| Formula | Symmetry | System | Functional | Remark | Activation energy for P-vacancy-mediated diffusion at equilibrium under Mo-rich conditions, referenced to the most stable site [eV] | Equilibrium activation energy Q for diffusion via P vacancies in the P-rich limit, measured from its lowest-energy site [eV] |
|---|---|---|---|---|---|---|
| molybdenum phosphide | P-6m2, No. 187 | Pt dissolved, element-rich limits at μi = μi(pure element) or where a vacancy formation energy reaches zero, other compounds neglected | optB86b-vdW on r2SCAN geometries | the same calculation in r2SCAN missed its lab check | 3.32 | 6.95 |